Calculated properties

1. β-Si3N4 in P63/m, Si on N's site next to a vacancy of N, on the N site with 3 Si neighbours at a mean 1.73 Å and the N site with 3 Si neighbours at a mean 1.74 Å, net spin 1 μB at charge +1 and 0 μB at charge 0, in a metastable form at charge +1: DD-r²SCAN (remark: such values missed their lab check) emission bandwidth at 0 K for electron capture by a center of charge +1 0.62 eV, spectral width of the emission at T = 0 K (h⁺ capture, initial q = 0) 0.53 eV
2. β-Ga2O3 in C2/m, Te_O, O site with 3 Ga ligands, mean bond length 1.91 Å, net spin moment 0 μB when the charge is +2 and 1 μB when it is +1: DD-r²SCAN (remark: a lower electronic state was found; one charge is never the lowest (negative U); one vibration describes it poorly; the host also self-traps holes; such values missed their lab check) spectral width of the emission at T = 0 K (h⁺ capture, initial q = +1) 0.41 eV
3. 4H-SiC in P63mc, Cl_C, C_h site, net magnetic moment 1 μB when the charge is +2 and 0 μB when it is +1: DFT (r2SCAN) (remark: the spin is unsure; such values missed their lab check) emission bandwidth at 0 K for electron capture by a center of charge +2 0.30 eV, spectral width of the emission at T = 0 K (h⁺ capture, initial q = +1) 0.43 eV
4. α-quartz SiO2, P_O, total magnetic moment 1 μB for q = 0 and 0 μB for q = -1: hybrid DFT (HSE06) (remark: such values missed their lab check) emission bandwidth at 0 K for electron capture by a center of charge 0 0.61 eV, spectral width of the emission at T = 0 K (h⁺ capture, initial q = -1) 0.62 eV
5. zinc-blende SiGe, B_Ge-V_Si, chemically ordered alloy, total spin moment of 1 μ_B in the 0 charge state and 2 μ_B in the -1 charge state: HISS (remark: the spin is unsure; such values missed their lab check) emission bandwidth at 0 K for electron capture by a center of charge 0 0.10 eV
6. alpha-Al2O3 in R-3c, Rh_i, net spin moment: 0 μB for charge +3, 1 μB for charge +2, metastable defect configuration for charge +3: DD-r²SCAN (remark: such values missed their lab check) emission bandwidth at 0 K for electron capture by a center of charge +3 0.85 eV, spectral width of the emission at T = 0 K (h⁺ capture, initial q = +2) 0.84 eV
7. wurtzite GaN in P63mc, Na on Ga's site, net spin 2 μB at charge 0 and 1 μB at charge -1: DFT (r2SCAN) (remark: such values missed their lab check) emission bandwidth at 0 K for electron capture by a center of charge 0 0.30 eV
8. InGaZnO4 in P2/m, Si on Ga's site next to a vacancy of O, with its cations ordered, on the O site with 1 Ga + 3 In neighbours at a mean 2.15 Å, net spin 1 μB at charge +2 and 0 μB at charge +1, in a metastable form at charge +1: DD-r²SCAN (remark: one charge is never the lowest (negative U); the pair isn't bound at some charges; such values missed their lab check) spectral width of the emission at T = 0 K (h⁺ capture, initial q = +1) 0.46 eV